Formula, System, Method, Remark, Ground-state q_Bader(Ir) [e], Bader charge of Ir with the core hole (hole charge included) [e]
"Ir(111), with a quarter layer of O in fcc hollows (2×2)", "surface Ir atom (bonded to 9 Ir, and to N of the adsorbate; 1.2 Å below the adsorbate-free surface's top heavy atom) beside intact adsorbed N2O, coverage 0.98 per nm²", r²SCAN on r²SCAN+rVV10 geometries, "at best metastable, as a reacted form is lower", 0.15, -0.01